Calculated properties

diamond cubic Si in Fd-3m, Ga on Si's site next to interstitial Fe, charge 0, spin 3/2, about C3v symmetry, nucleus: Si with 4 Si at 2.34 to 2.39 Å and 1 Fe at 2.45 Å, 2.45 Å from the atom with the most spin, mean of 3 alike by HSE => net spin on the atom (in its Voronoi cell) 0.032 electrons, net s spin on the atom (in its PAW sphere) 0.001 electrons, net p spin on the atom (in its PAW sphere) 0.017 electrons, net d spin on the atom (in its PAW sphere) -0.003 electrons
monoclinic HfO2 in P21/c, Na on Hf's site, charge -2, spin 1/2, about C1 symmetry, nucleus: Hf with 7 O at 2.04 to 2.26 Å, 4.01 Å from the atom with the most spin by HSE (remark: this charge is never the stable one) => net spin on the atom (in its Voronoi cell) 0.007 electrons, net p spin on the atom (in its PAW sphere) 0.001 electrons, net d spin on the atom (in its PAW sphere) 0.004 electrons